A vanadium-for-Al substitution in sapphire (alumina) (charge +1, spin 1/2, about C1 symmetry, nucleus: Al with 6 O at 1.85 to 1.96 Å, 3.28 Å from the atom with the most spin) was studied in hybrid DFT (HSE06) (remark: the sign means little, as η is near 1), where its quadrupole coupling constant C$_Q$(²⁷Al) equals -1.44 MHz and its EFG asymmetry parameter η equals 0.96. Within r2SCAN on HSE06 geometries, the H–Mg complex (H$_\text{i}$–Mg$_\text{Al}$) in wurtzite aluminum nitride (charge -1, spin 1/2, about Cs symmetry, nucleus: Al with 4 N at 1.87 to 1.92 Å and 1 H at 1.97 Å, 1.97 Å from the atom with the most spin, mean of 2 alike) (remark: this charge is never the stable one) is found to have a quadrupole coupling constant C$_Q$(²⁷Al) of -1.62 MHz and a Voronoi atomic spin population ρ of 0.003 electrons.